Li (Im-3m); r2SCAN+D3; elastic modulus C33 15.0 GPa; elastic modulus C44 11.5 GPa; elastic modulus C66 11.5 GPa [experimental value: C44 = 10.8 GPa (single crystal)]
common salt; r2SCAN0; elastic modulus C33 59.1 GPa; elastic modulus C44 13.9 GPa; elastic modulus C66 13.9 GPa [experimental value: C44 = 12.6 GPa (rock-salt, single crystal, 293 K), C66 = 12.8 GPa (single crystal)]
Mo (Im-3m); rVV10; elastic modulus C33 448 GPa; elastic modulus C44 104 GPa; elastic modulus C66 104 GPa [experimental value: C44 = 110 GPa (single crystal, 293 K, ultrasonic)]
Ti4Ni2O (No. 227); BLYP; elastic modulus C33 244 GPa; elastic modulus C44 60.3 GPa; elastic modulus C66 60.3 GPa